Computed values

YMgIn in #189, neutral vacancy on the indium sublattice (V_{In}), site 1a at 0 0 0, In-rich / r²SCAN / formation energy E_f 2.40 eV
Ba₃Ti₃O₆(BO₃)₂ in #189, neutral vacancy on the barium sublattice (V_{Ba}), Ba-rich / r²SCAN / formation energy E_f 9.05 eV
RbCu₄Se₃ in #123, neutral vacancy on the copper sublattice (V_{Cu}), Cu-rich / r²SCAN / formation energy E_f 0.22 eV
Ca₅As₃ in #193, neutral vacancy on the arsenic sublattice (V_{As}), As-rich / r²SCAN+rVV10 / formation energy E_f 4.26 eV
beta-Ca2SiO4 in P21/c, neutral Si vacancy, Si-rich / r²SCAN / formation energy E_f 12.06 eV
cubic Y2O3 in Ia-3, neutral O vacancy, O-rich / r²SCAN / formation energy E_f 7.02 eV
Ca₃SiO in #74, neutral vacancy on the calcium sublattice (V_{Ca}), site 8g at 0.25 0.52 0.25, Ca-rich / r²SCAN / formation energy E_f 1.43 eV
LaTaO₄ in #36, neutral vacancy on the tantalum sublattice (V_{Ta}), Ta-rich / r²SCAN / formation energy E_f 15.13 eV
Mo₁₅Se₁₉ in #176, neutral vacancy on the molybdenum sublattice (V_{Mo}), site 12i at 0.18 0.68 0.13, Mo-rich / r²SCAN / formation energy E_f 2.10 eV
L21 Co₂MnAl, neutral vacancy on the manganese sublattice (V_{Mn}), Mn-rich / r²SCAN (remark: ends as Co on Mn's site beside a vacancy of Co) / formation energy E_f 1.75 eV
Sr₂Cu₃O₅ in #65, neutral vacancy on the copper sublattice (V_{Cu}), site 2c at 0.5 0 0.5, Cu-rich / r²SCAN / formation energy E_f 1.69 eV
FeSbO2F2 in C2/c, neutral Fe vacancy, Fe-rich / r²SCAN+U / formation energy E_f 6.21 eV